[GW (G0W0 from PBEsol)] InSc2YN4 (#139), [110] axis strained uniaxially by +1%: calculated smallest direct gap = 1.657 eV
[evGW@r2SCAN] Ba4Te3O (Pm-3m): calculated smallest direct gap = 1.708 eV
[r2SCAN0] NaScS2 (#166): calculated smallest direct gap = 4.714 eV
[DFT-HSE06] Ga3NP2 (#44), under biaxial strain of +0.8% in the (001) plane: calculated smallest direct gap = 1.225 eV
[r2SCAN0] CoLuH6 (#166), lattice fixed to that of LaCoH6: calculated smallest direct gap = 4.614 eV
[DFT-HSE06] AlIn3Ge2S2 (C2), on the lattice of AlIn3Si2S2: calculated smallest direct gap = 1.149 eV
[HSEsol] NaK2As (#216): calculated smallest direct gap = 1.102 eV
[r2SCAN-L] TaOCl2Br (#12): calculated smallest direct gap = 2.907 eV